DFT results

B1 calcium oxide, -2% biaxial strain parallel to (111) / AM05 / strain energy per atom 8.520 meV atom⁻¹ / average in-plane stress (σ_xx + σ_yy)/2 (tensile > 0) -5.151 GPa
tetragonal ordered BeSn0.5Ge0.5P2 in I-4, no. 82, -1% biaxial strain parallel to (001) / r²SCAN / strain energy per atom 1.914 meV atom⁻¹ / average in-plane stress (σ_xx + σ_yy)/2 (tensile > 0) -1.668 GPa
trigonal Al2GaP2As in P3m1, no. 156, +1% uniaxial deformation along [11-20] / PBEsol+D3(BJ) / strain energy per atom 0.753 meV atom⁻¹ / axial stress under uniaxial loading (tensile positive) 1.181 GPa
hexagonal molybdenum mononitride in P63/mmc, no. 194, -2.4% biaxial strain parallel to (11-20) / SevenNet-0 (machine-learned potential) / strain energy per atom 19.33 meV atom⁻¹ / average in-plane stress (σ_xx + σ_yy)/2 (tensile > 0) -12.46 GPa